First-principles data

BiIrTi (F-43m)
functional: r2SCAN shifted to the HSE06 gap
refractive index at long wavelengths: 4.22
electronic permittivity: 17.8
refractive index at 589 nm: 5.92
onset of direct absorption at 1 per μm: 1.35 eV
computed onset above band gap: 0.04 eV
onset of direct absorption at 10 per μm: 2.14 eV

AgNiTi4 (P4/mmm)
functional: r2SCAN
nearest neighbours (Ti–Ni): 2.60 Å
nearest neighbours (Ti–Ti): 2.79 Å
nearest neighbours (Ti–Ag): 2.90 Å

InLa2Ni (P4/mmm)
functional: r2SCAN
interband ε2 (0.5 eV): 35
interband ε2 (0.75 eV): 35
interband ε2 (1 eV): 36
interband ε2 (1.25 eV): 29
interband ε2 (1.5 eV): 23
interband ε2 (2 eV): 24

AgBaGe2Pd (I-4m2)
functional: r2SCAN
reflectance (450 nm): 40 %
reflectance (550 nm): 41 %
reflectance (633 nm): 52 %
reflectance (650 nm): 53 %

Y2Ga9Sn (P4/mmm)
functional: r2SCAN
nearest neighbours (Ga–Ga): 2.97 Å
nearest neighbours (Y–Ga): 2.99 Å
nearest neighbours (Ga–Sn): 3.01 Å

Co2LaSb2 (I4/mmm)
functional: r2SCAN
electrons per atom (filled shells, Sb 5s): 1.5
band centre from the Fermi level (filled shells, Sb 5s): -10.36 eV
electrons per atom (filled shells, Sb 5p): 3.5
band centre from the Fermi level (filled shells, Sb 5p): -3.92 eV

O6Rb5Rh2 (C2/c)
functional: r2SCAN
volume: 21.4 Å³/atom

MgRh3Y2 (P-3m1)
functional: r2SCAN
nearest neighbours (Y–Rh): 2.76 Å
nearest neighbours (Mg–Rh): 2.77 Å

fcc Ag
functional: r2SCAN
elastic constant (C11): 125 GPa
elastic constant (C12): 92.9 GPa
elastic constant (C44): 44.9 GPa
measured: C11 = 119 GPa (single crystal), C12 = 93.4 GPa (A1, single crystal, 298 K, adiabatic), C44 = 46.1 GPa (A1, single crystal, 298 K, adiabatic)

As3Ir4La2Ni (P-4m2)
functional: r2SCAN
volume: 18.2 Å³/atom

ordered Cs0.5Rb1.5TlF3 (C2/m)
functional: HSE06
computed band gap: 5.24 eV

monoclinic Al2Lu4O9
functional: r2SCAN
nearest neighbours (Al–O): 1.72 Å
nearest neighbours (Lu–O): 2.16 Å